First-principles data

When rhombohedral PbP2S6 [R3, #146] is calculated with a photovoltaic cell's simulation (drift-diffusion, with HSE06's gap and AMSET on r2SCAN's bands), the solar cell efficiency is 7.59 %, the fill factor under solar illumination is 64 %, the short-circuit current per unit incident power under solar illumination is 347 mA/W and the open-circuit voltage (VOC) in sunlight is 0.34 V.
When chalcopyrite CdSiAs2 (light: sun, lifetime: 1, gap: HSE06, bands: semilocal) is calculated with a photovoltaic cell's simulation (drift-diffusion, with HSE06's gap and AMSET on r2SCAN's bands), the solar cell efficiency is 18.3 %, the open-circuit voltage (VOC) in sunlight is 0.77 V, the short-circuit current per unit incident power under solar illumination is 307 mA/W and the fill factor under solar illumination is 78 %.
When orthorhombic SnTi3O8 [Cmmm, #65] (light: sun, lifetime: 1, gap: HSE06, bands: semilocal) is calculated with a photovoltaic cell's simulation (drift-diffusion, with HSE06's gap and AMSET on r2SCAN+U's bands), the solar cell efficiency is 0.313 %, the open-circuit voltage (VOC) in sunlight is 2.32 V, the short-circuit current per unit incident power under solar illumination is 2 mA/W and the fill factor under solar illumination is 74 %.
When ZnSe2 [P-421m] (light: sun, lifetime: 1, gap: HSE06, bands: semilocal) is calculated with a photovoltaic cell's simulation (drift-diffusion, with HSE06's gap and AMSET on r2SCAN's bands), the solar cell efficiency is 6.89 %, the open-circuit voltage (VOC) in sunlight is 1.13 V, the short-circuit current per unit incident power under solar illumination is 73 mA/W and the fill factor under solar illumination is 83 %.